DFT results

r²SCAN+rVV10 gives emplectite (BiCuS$_{2}$) a shear modulus of 27 GPa and a Young's modulus of 70 GPa.
DFT (r2SCAN) gives AgBe4VO7 [P6_3mc, No. 186] a shear modulus of 122 GPa and a Young's modulus of 308 GPa.